First-principles data

ZrRuIn in Cmcm by HSE06 (remark: doubtful: it includes the strain energy of another functional's geometry) => enthalpy of formation -0.51 eV atom⁻¹
Pb7Ga2 in P-31m by OFR2 => enthalpy of formation 0.07 eV atom⁻¹
SrCuGaN in P4/nmm by OFR2 (remark: doubtful: it includes the strain energy of another functional's geometry) => enthalpy of formation -0.52 eV atom⁻¹
Cs3ReO4 in Imm2 by WC (remark: doubtful: it includes the strain energy of another functional's geometry) => enthalpy of formation -1.80 eV atom⁻¹
V2Pt3S3Se7 in Cm by rVV10 => enthalpy of formation -0.48 eV atom⁻¹
SnPt4Se10 in P-3m1 by optB88-vdW (remark: doubtful: it includes the strain energy of another functional's geometry) => enthalpy of formation -0.32 eV atom⁻¹
Fe5Co2 in R-3m by r2SCAN (remark: doubtful: it includes the strain energy of another functional's geometry) => enthalpy of formation -0.14 eV atom⁻¹
Rh3Cu in I4/mmm by optB88-vdW (remark: doubtful: it includes the strain energy of another functional's geometry) => enthalpy of formation 0.09 eV atom⁻¹
KGeF3 in P2_1/m by HSE06 => enthalpy of formation -2.54 eV atom⁻¹
VMoB2 in Pmc21 by HSE06 => enthalpy of formation -0.77 eV atom⁻¹
YRhPO in P4/nmm by r2SCAN => enthalpy of formation -2.27 eV atom⁻¹
Nb4Mo8Ir3Rh in Cm by HSE06 (remark: doubtful: it includes the strain energy of another functional's geometry) => enthalpy of formation -0.20 eV atom⁻¹
Mg3Y3Cu2Ga in P-62m by r2SCAN+D3(BJ)-ATM => enthalpy of formation -0.30 eV atom⁻¹
Mg2Pb2Se3Te in P1 by r2SCAN => enthalpy of formation -0.92 eV atom⁻¹
Ti10B3C3Si4 in P2/m by PBEsol => enthalpy of formation -0.72 eV atom⁻¹
Y3Ag2Al in P4/mmm by r2SCAN => enthalpy of formation -0.40 eV atom⁻¹
Na2Te2AsPO10 in P1 by r2SCAN-L (remark: doubtful: it includes the strain energy of another functional's geometry) => enthalpy of formation -1.61 eV atom⁻¹
La3Rh2AgIn3 in P-62m by PET-MAD-S 1.6 (machine-learned potential) => enthalpy of formation -0.75 eV atom⁻¹
Ca2ScCuO6 in Fm-3m by MS2 (remark: doubtful: it includes the strain energy of another functional's geometry) => enthalpy of formation -2.07 eV atom⁻¹
Pt4CoNiCu8 in P2/m by PET-OMat-S (machine-learned potential) => enthalpy of formation -0.04 eV atom⁻¹
CuAs2Se in P3m1, two-dimensional crystal, layer number N = 1 by r2SCAN (remark: doubtful: it includes the strain energy of another functional's geometry) => enthalpy of formation 0.01 eV atom⁻¹
SnGeSi5C3 in Cm by rMS-RPBEl (remark: doubtful: it includes the strain energy of another functional's geometry) => enthalpy of formation 0.28 eV atom⁻¹
SrMgTiPt2 in I-4m2 by HSE06 (remark: doubtful: it includes the strain energy of another functional's geometry) => enthalpy of formation -0.79 eV atom⁻¹
Ni12ZnSb3 in P4/mmm by SevenNet-0 (machine-learned potential) => enthalpy of formation -0.15 eV atom⁻¹
ZrSc5Fe4Cu2 in I4/mmm by PBEsol => enthalpy of formation -0.20 eV atom⁻¹
InBiSb2Ga2Te9 in Cm by r2SCAN+rVV10 (remark: doubtful: it includes the strain energy of another functional's geometry) => enthalpy of formation -0.20 eV atom⁻¹
Ti6VMoC6N2 in Pm by r2SCAN => enthalpy of formation -1.12 eV atom⁻¹
Cu4Ge2Se5S in P1 by HSE06 => enthalpy of formation -0.36 eV atom⁻¹
Sn6Se3S2 in C2/m by HSE06 (remark: doubtful: it includes the strain energy of another functional's geometry) => enthalpy of formation -0.25 eV atom⁻¹
H4MnS2Cl2 in C2/m by r2SCAN+D3(BJ) => enthalpy of formation -0.66 eV atom⁻¹
Pt4Cu5 in I4/mmm by PBEsol => enthalpy of formation -0.08 eV atom⁻¹
Ca6TiO8 in Fm-3m by PBEsol => enthalpy of formation -3.13 eV atom⁻¹